{"compound": "theta-CuAl2", "space_group": "I4/mcm", "system": "Mn on Al's site", "method": "r2SCAN meta-GGA", "remark": "not checked against measurements", "lowest principal value of the elastic dipole (positive if it expands the crystal) [eV]": -2.0, "middle principal value of the elastic dipole (positive if it expands the crystal) [eV]": -1.3, "highest principal value of the elastic dipole (positive if it expands the crystal) [eV]": 0.9}
{"compound": "amorphous 5:1:6 indium-gallium-zinc oxide", "system": "O atom (bonded to 1 Ga and 3 Zn; 3.48 Å from the defect) at interstitial H (charge +1; as a hydroxyl; nearest metals Zn at 2.3 Å, Zn at 2.5 Å, In at 2.5 Å, In at 2.7 Å and In at 2.9 Å)", "method": "HSE06 on r2SCAN geometries", "remark": "such values missed their lab check; a learned potential made the glass", "quadrupole coupling C_Q of ¹⁷O [MHz]": -3.43}
{"compound": "surface-hydroxylated bixbyite-structured In2O3(111) bearing 3.4 bridge-bonded OH per nm²", "system": "C atom (in CH3O3S; bonded to 3 H and S) of the adsorbed product of the step OH* + MeSO3H → O3SMe* + H2O, adsorbate coverage of 0.56 per nm²", "method": "r2SCAN ΔSCF on r2SCAN+rVV10 geometries", "remark": "its lab check passed, but had no case like this; the product may have lower forms", "core-level C 1s binding energy (from the vacuum level of the adsorbate-free surface, calibrated to one measured line) [eV]": 290.85}
{"compound": "copper (Cu)", "space_group": "Fm-3m, #225", "system": "solute element Si at the (111)-oriented free surface, surface: unreconstructed (557), step type: A, terrace width: 12.4 Å, step length per Si: 7.6 Å, substitution site: step-foot Cu (top layer)", "method": "DFT (PBEsol)", "height above the unrelaxed step edge [Å]": -2.02, "offset from the unrelaxed step edge towards the lower terrace [Å]": 1.54, "shortest Si-Cu distance [Å]": 2.44}